gaseous RhI (name: rhodium monoiodide) was studied in binary-encounter-Bethe (BEB) theory on Hartree-Fock orbitals with an ωB97M-V threshold (remark: not checked against measurements; its ionization threshold is unsure; Hartree-Fock's electronic state may differ from DFT's), where its peak total electron-impact ionisation cross-section equals 11.9 Å² and its peak position of the electron-impact ionization cross section equals 56 eV.

gaseous SiClBr2 (name: dibromochlorosilyl radical) was studied in binary-encounter-Bethe (BEB) theory on Hartree-Fock orbitals with an ωB97M-V threshold (remark: not checked against measurements), where its peak total electron-impact ionisation cross-section equals 13.5 Å² and its peak position of the electron-impact ionization cross section equals 64 eV.

gaseous TiBr2 (name: titanium dibromide) was studied in binary-encounter-Bethe (BEB) theory on Hartree-Fock orbitals with an ωB97M-V threshold (remark: not checked against measurements; Hartree-Fock's electronic state may differ from DFT's), where its peak total electron-impact ionisation cross-section equals 11.6 Å² and its peak position of the electron-impact ionization cross section equals 62 eV.

Within binary-encounter-Bethe (BEB) theory on Hartree-Fock orbitals with an ωB97M-V threshold, gaseous MoOCl(NMe2) (name: chloro(dimethylamido)oxomolybdenum) (remark: not checked against measurements; Hartree-Fock's electronic state may differ from DFT's; a ground state's spin is unsure) is found to have a peak total electron-impact ionisation cross-section of 15.7 Å² and a peak position of the electron-impact ionization cross section of 80 eV.

Within binary-encounter-Bethe (BEB) theory on Hartree-Fock orbitals with an ωB97M-V threshold, gaseous AsH2(OtBu) (name: (tert-butoxy)arsine) (remark: not checked against measurements) is found to have a peak total electron-impact ionisation cross-section of 16.1 Å² and a peak position of the electron-impact ionization cross section of 75 eV.

Within binary-encounter-Bethe (BEB) theory on Hartree-Fock orbitals with an ωB97M-V threshold, gaseous V(OiPr)2 (name: diisopropoxovanadium) (remark: not checked against measurements; Hartree-Fock's electronic state may differ from DFT's) is found to have a peak total electron-impact ionisation cross-section of 22.2 Å² and a peak position of the electron-impact ionization cross section of 82 eV.

Within binary-encounter-Bethe (BEB) theory on Hartree-Fock orbitals with an ωB97M-V threshold, gaseous Nb(NH2)4 (name: tetraamidoniobium) (remark: not checked against measurements; Hartree-Fock's electronic state may differ from DFT's) is found to have a peak total electron-impact ionisation cross-section of 15.5 Å² and a peak position of the electron-impact ionization cross section of 76 eV.

gaseous WS3 (name: tungsten trisulfide) was studied in binary-encounter-Bethe (BEB) theory on Hartree-Fock orbitals with an ωB97M-V threshold (remark: not checked against measurements; Hartree-Fock's electronic state may differ from DFT's), where its peak total electron-impact ionisation cross-section equals 15.6 Å² and its peak position of the electron-impact ionization cross section equals 61 eV.